Compound  Space group  Case  Functional  Result
Zr2N  I41/amd  +4.5% biaxial strain in the (001) plane, other dimensions held  r²SCAN  lowest ω_opt(Γ) (< 0 if imaginary) 147.4 cm⁻¹
Sn13C  I-4m2  -  PET-OMat-S (machine-learned potential)  lowest ω_opt(Γ) (< 0 if imaginary) 27.37 cm⁻¹
Zr₂TiAu  P4/mmm  +1.6% (100) biaxial strain  PBEsol  lowest ω_opt(Γ) (< 0 if imaginary) 86.99 cm⁻¹
Al2SSe2  Imm2  -  PET-OMat-S (machine-learned potential)  lowest ω_opt(Γ) (< 0 if imaginary) 70.81 cm⁻¹; lattice thermal conductivity at 300 K, averaged over x, y and z 9.199 W/(m K); orientation-averaged phonon thermal conductivity at 300 K for isotopically pure material 9.503 W/(m K)